We ran r²SCAN+D3(BJ) on CdI2-type silicon disulfide (uniaxial strain ∥ [11-20]: +1%) and found that its strain energy is 1.097 meV/atom and its uniaxial tensile stress (negative in compression) is 1.989 GPa.

When ZrSnO4 (P21/c, #14) is calculated with HSE06+BSE, the refractive index n at 589 nm with electron-hole interaction is 2.107.

We ran DFT-PBEsol on Ba2Sr3Pd (C2/m, #12) (remark: doubtful: it relaxed to a cell whose proportions differ from the given one's by over 8%) and found that its V/N is 47.3 Å³ per atom.

When CaLaAuCu (P3m1, #156) (at the lattice parameters of CaLaIrCu) is calculated with HSE03+SOC, the near-Fermi-level density of states (DOS, window half-width ≈ 0.2 eV) is 0.735 states/eV per atom and the ⟨v_F⟩ is 3.144 10⁵ m/s.

When PdIn2 (Fm-3m, #225) is calculated with DFT-PBEsol, the near-Fermi-level density of states (DOS, window half-width ≈ 0.2 eV) is 0.378 states/eV per atom, the ⟨v_F⟩ is 11.69 10⁵ m/s, the G_Hill is 27.47 GPa, the Young's modulus (Voigt–Reuss–Hill average) is 74.90 GPa, the c11 is 125.3 GPa and the c12 is 74.44 GPa.

Experiment gives unstrained AlAs (F-43m) a thermal conductivity of 0.91 W/(cm K) and a thermal conductivity of 84 W/(m K) (bulk, approximate value). Experiment gives unstrained AlAs (zincblende, F-43m) a thermal conductivity of 91 W/(m K) (298 K). We ran PET-MAD-S 1.6 (machine-learned potential) on wurtzite aluminum arsenide (uniaxial strain ∥ [0001]: -2.4%) and found that its mean phonon thermal conductivity κ_ph at a temperature of 300 K is 88.73 W/(m K), its in-plane (⊥ c) lattice thermal conductivity at 300 K is 88.49 W/(m K), its c-axis lattice thermal conductivity at 300 K is 89.21 W/(m K) and its average lattice thermal conductivity of the isotopically pure crystal at 300 K is 88.73 W/(m K).

When Mg5Pd (P4/mmm, #123) is calculated with DFT-PBEsol, the ρ_0 × λ (∥ c) is 10.77 10⁻¹⁶ Ω m².

We ran DFT-PBEsol on TiCoIrAl (Pmmm, #47) and found that its lowest Γ-point phonon frequency excluding acoustic modes (imaginary reported as negative) is 139.0 cm-1.